{"compound": "porous OSG low-k dielectric (SiCOH) with Si:CH3 = 3:2 (represented by Si27C18O45H54)", "system": "one CO2 molecule, in the limiting constriction of one cell, whose centre lies 2.39 Å from the nearest atom of the undistorted network, shortest contact 2.54 Å for O···H", "method": "r2SCAN+rVV10", "remark": "not checked against measurements; the glass is a bond-switching model; the gas only turns or shifts at the saddle; a lower path may be missing; the top is approximate, as no saddle converged", "E_a for permeation (highest transition state on the easiest route through the glass vs. the free gas) [eV]": -0.18, "overall diffusion barrier along the optimal minimum-energy path (MEP) through the glass, referenced to the lowest-energy site [eV]": 0.21, "zero-point vibrational energy correction to the permeation barrier height [eV]": 0.01}
{"compound": "amorphous carbon hydrogenated to 36 at.% H (model composition C96H54)", "system": "one Kr atom, at the bottleneck of one cell, 24-membered C ring, centered 1.75 Å from the nearest atom of the unperturbed glass, shortest contact Kr–H 2.17 Å", "method": "PBE0-D3(BJ) on r2SCAN+rVV10 geometries", "remark": "not checked against measurements; the glass is a bond-switching model", "E_a for permeation (highest transition state on the easiest route through the glass vs. the free gas) [eV]": 2.11, "overall diffusion barrier along the optimal minimum-energy path (MEP) through the glass, referenced to the lowest-energy site [eV]": 2.36}
{"compound": "BPSG with an atomic ratio B:P:Si = 3:2:14 (modeled as Si28B6P4O75)", "system": "one CO2 molecule, at the bottleneck of one simulation cell, in a ring of 8 Si, 1 B, 2 P and 11 O atoms, centered 1.85 Å from the nearest atom of the unperturbed glass, shortest contact C–O 2.52 Å", "method": "rev-vdW-DF2 on r2SCAN+rVV10 geometries", "remark": "not checked against measurements; the glass is a bond-switching model", "E_a for permeation (highest transition state on the easiest route through the glass vs. the free gas) [eV]": 0.51, "overall diffusion barrier along the optimal minimum-energy path (MEP) through the glass, referenced to the lowest-energy site [eV]": 0.77}
{"compound": "hydrogenated amorphous silicon carbonitride (SiCN:H) with 39% H (modelled as Si36N22C28H54)", "system": "one Kr atom, at one cell's bottleneck, centred 2 Å from the nearest atom of the undisturbed glass, closest contact Kr to H 2.26 Å", "method": "rev-vdW-DF2 on r2SCAN+rVV10 geometries", "remark": "not checked against measurements; the glass is a bond-switching model", "E_a for permeation (highest transition state on the easiest route through the glass vs. the free gas) [eV]": 1.00, "overall diffusion barrier along the optimal minimum-energy path (MEP) through the glass, referenced to the lowest-energy site [eV]": 0.96}
{"compound": "densified amorphous SiO2", "system": "one He atom, at one cell's bottleneck, in a ring of 10 Si and 10 O atoms, centred 1.9 Å from the nearest atom of the undisturbed glass, closest contact He to O 2.16 Å", "method": "r2SCAN+rVV10", "remark": "not checked against measurements; the glass is a bond-switching model", "E_a for permeation (highest transition state on the easiest route through the glass vs. the free gas) [eV]": 0.49, "overall diffusion barrier along the optimal minimum-energy path (MEP) through the glass, referenced to the lowest-energy site [eV]": 0.52, "zero-point vibrational energy correction to the permeation barrier height [eV]": 0.05}
{"compound": "amorphous SiBCN with 8% H (modelled as Si28B24N54C8H10)", "system": "one CH4 molecule", "method": "PBE0-D3(BJ) on r2SCAN+rVV10 geometries", "remark": "not checked against measurements; the glass is a bond-switching model; for the intact gas, which may also react with the glass", "median E_a for permeation (highest transition state on the easiest route through the glass vs. the free gas, n = 5 cells) [eV]": 1.77}
{"compound": "amorphous phase of Si4O5N2", "system": "one HCl molecule, in the ring of 8 Si, 4 N and 4 O forming one cell's limiting constriction, whose centre lies 1.86 Å from the nearest atom of the undistorted network, shortest contact 2.03 Å for H···O", "method": "r2SCAN+rVV10", "remark": "not checked against measurements; a learned potential made the glass; for the intact gas, which may also react with the glass", "E_a for permeation (highest transition state on the easiest route through the glass vs. the free gas) [eV]": 2.85, "overall diffusion barrier along the optimal minimum-energy path (MEP) through the glass, referenced to the lowest-energy site [eV]": 3.14, "zero-point vibrational energy correction to the permeation barrier height [eV]": 0.11}
{"compound": "a-SiC:H with 42 at.% H (modeled as Si40C44H60)", "system": "one N2 molecule, in the limiting constriction of one cell, whose centre lies 1.39 Å from the nearest atom of the undistorted network, shortest contact 2.11 Å for N···H", "method": "PBE0-D3(BJ) on r2SCAN+rVV10 geometries", "remark": "not checked against measurements; the glass is a bond-switching model", "E_a for permeation (highest transition state on the easiest route through the glass vs. the free gas) [eV]": 0.98, "overall diffusion barrier along the optimal minimum-energy path (MEP) through the glass, referenced to the lowest-energy site [eV]": 1.15}
{"compound": "SiO2 (amorphous, Si:OH = 6:1, model formula Si36O75H6)", "system": "one NH3 molecule, bottleneck geometry for a single cell: centre to nearest atom of the empty glass 1.73 Å, ring composition 9 Si and 9 O, shortest guest–glass separation H···O 1.88 Å", "method": "PBE0-D3(BJ) on r2SCAN+rVV10 geometries", "remark": "not checked against measurements; the glass is a bond-switching model", "E_a for permeation (highest transition state on the easiest route through the glass vs. the free gas) [eV]": 0.24, "overall diffusion barrier along the optimal minimum-energy path (MEP) through the glass, referenced to the lowest-energy site [eV]": 0.99}
{"compound": "amorphous silicon oxycarbide with 9% C and no H (modelled as Si42C10O64)", "system": "one CO molecule, at one cell's bottleneck, in a ring of 9 Si and 9 O atoms, centred 2.43 Å from the nearest atom of the undisturbed glass, closest contact C to O 2.55 Å", "method": "PBE0-D3(BJ) on r2SCAN+rVV10 geometries", "remark": "not checked against measurements; the glass is a bond-switching model; for the intact gas, which may also react with the glass", "E_a for permeation (highest transition state on the easiest route through the glass vs. the free gas) [eV]": 0.20, "overall diffusion barrier along the optimal minimum-energy path (MEP) through the glass, referenced to the lowest-energy site [eV]": 0.53}
{"compound": "a-SiOCN containing 11 at.% H (Si40O40N18C10H14 cell)", "system": "one CO molecule, in the ring of 7 Si, 2 N and 5 O forming one cell's limiting constriction, whose centre lies 1.76 Å from the nearest atom of the undistorted network, shortest contact 2.35 Å for C···O", "method": "r2SCAN+rVV10", "remark": "not checked against measurements; the glass is a bond-switching model; for the intact gas, which may also react with the glass", "E_a for permeation (highest transition state on the easiest route through the glass vs. the free gas) [eV]": 1.89, "overall diffusion barrier along the optimal minimum-energy path (MEP) through the glass, referenced to the lowest-energy site [eV]": 2.26, "zero-point vibrational energy correction to the permeation barrier height [eV]": 0.06}
{"compound": "amorphous phase of Nb2O5", "system": "one He atom, bottleneck geometry for a single cell: centre to nearest atom of the empty glass 1.98 Å, ring composition 7 Nb and 7 O, shortest guest–glass separation He···O 2.12 Å", "method": "r2SCAN+rVV10", "remark": "not checked against measurements; a learned potential made the glass", "E_a for permeation (highest transition state on the easiest route through the glass vs. the free gas) [eV]": 0.72, "overall diffusion barrier along the optimal minimum-energy path (MEP) through the glass, referenced to the lowest-energy site [eV]": 0.76, "zero-point vibrational energy correction to the permeation barrier height [eV]": 0.07}
{"compound": "fluorosilicate glass (SiOF) with 7% F (modelled as Si36F8O68)", "system": "one H2 molecule, at one cell's bottleneck, in a ring of 12 Si and 12 O atoms, centred 2.5 Å from the nearest atom of the undisturbed glass, closest contact H to O 2.39 Å", "method": "r2SCAN on r2SCAN+rVV10 geometries", "remark": "not checked against measurements; the glass is a bond-switching model", "E_a for permeation (highest transition state on the easiest route through the glass vs. the free gas) [eV]": 0.10, "overall diffusion barrier along the optimal minimum-energy path (MEP) through the glass, referenced to the lowest-energy site [eV]": 0.15}
{"compound": "organosilicate glass (SiCOH) with CH3/Si = 1 (Si22C22O33H66 model)", "system": "one H2 molecule, in the limiting constriction of one cell, whose centre lies 1.74 Å from the nearest atom of the undistorted network, shortest contact 2.20 Å for H···H", "method": "r2SCAN+rVV10", "remark": "not checked against measurements; the glass is a bond-switching model", "E_a for permeation (highest transition state on the easiest route through the glass vs. the free gas) [eV]": 0.07, "overall diffusion barrier along the optimal minimum-energy path (MEP) through the glass, referenced to the lowest-energy site [eV]": 0.16, "zero-point vibrational energy correction to the permeation barrier height [eV]": 0.05}
{"compound": "phosphosilicate glass (PSG) with P:Si = 1:8 (Si32P4O74 model)", "system": "one Xe atom, bottleneck geometry for a single cell: centre to nearest atom of the empty glass 1.81 Å, ring composition 8 Si and 8 O, shortest guest–glass separation Xe···O 2.74 Å", "method": "PBE0-D3(BJ) on r2SCAN+rVV10 geometries", "remark": "not checked against measurements; the glass is a bond-switching model", "E_a for permeation (highest transition state on the easiest route through the glass vs. the free gas) [eV]": 2.67, "overall diffusion barrier along the optimal minimum-energy path (MEP) through the glass, referenced to the lowest-energy site [eV]": 2.86}
{"compound": "amorphous SiO_x (x = 1.75) in a supercell of composition Si40O70", "system": "one H2O molecule", "method": "PBE0-D3(BJ) on r2SCAN+rVV10 geometries", "remark": "not checked against measurements; the glass is a bond-switching model", "median E_a for permeation (highest transition state on the easiest route through the glass vs. the free gas, n = 5 cells) [eV]": 0.38, "median diffusion barrier over 5 cells (highest point on the lowest-barrier path through the glass, relative to the lowest-energy site) [eV]": 0.80}
{"compound": "CH2-bridged OSG (SiCOH) with CH2 at 25% of the bridging sites (modeled as Si32C16O48H32)", "system": "one Kr atom", "method": "PBE0-D3(BJ) on r2SCAN+rVV10 geometries", "remark": "not checked against measurements; the glass is a bond-switching model", "median E_a for permeation (highest transition state on the easiest route through the glass vs. the free gas, n = 5 cells) [eV]": 0.93, "median diffusion barrier over 5 cells (highest point on the lowest-barrier path through the glass, relative to the lowest-energy site) [eV]": 1.18}
{"compound": "OSG network (SiCOH) of composition Si30C10O55H30 with a third as many CH3 groups as silicon atoms", "system": "one H2O molecule, in the limiting constriction of one cell, whose centre lies 1.13 Å from the nearest atom of the undistorted network, shortest contact 1.84 Å for H···O", "method": "rev-vdW-DF2 on r2SCAN+rVV10 geometries", "remark": "not checked against measurements; the glass is a bond-switching model", "E_a for permeation (highest transition state on the easiest route through the glass vs. the free gas) [eV]": 0.16, "overall diffusion barrier along the optimal minimum-energy path (MEP) through the glass, referenced to the lowest-energy site [eV]": 0.57}
{"compound": "amorphous GeS2", "system": "one Ar atom, at one cell's bottleneck, centred 2.53 Å from the nearest atom of the undisturbed glass, closest contact Ar to S 3.02 Å", "method": "rev-vdW-DF2 on r2SCAN+rVV10 geometries", "remark": "not checked against measurements; a learned potential made the glass; the top is approximate, as no saddle converged", "E_a for permeation (highest transition state on the easiest route through the glass vs. the free gas) [eV]": 0.59, "overall diffusion barrier along the optimal minimum-energy path (MEP) through the glass, referenced to the lowest-energy site [eV]": 0.85}
{"compound": "hydrogenated amorphous silicon carbonitride (a-SiCN:H, 21 at.% H, Si46N32C26H28 cell)", "system": "one Ne atom, site: bottleneck of one cell, ring atoms: 9 Si, 4 C, 5 N, center to nearest atom of undisturbed glass: 1.45 Å, closest contact: Ne–H 1.82 Å", "method": "r2SCAN+rVV10", "remark": "not checked against measurements; the glass is a bond-switching model", "E_a for permeation (highest transition state on the easiest route through the glass vs. the free gas) [eV]": 1.00, "overall diffusion barrier along the optimal minimum-energy path (MEP) through the glass, referenced to the lowest-energy site [eV]": 1.13, "zero-point vibrational energy correction to the permeation barrier height [eV]": 0.03}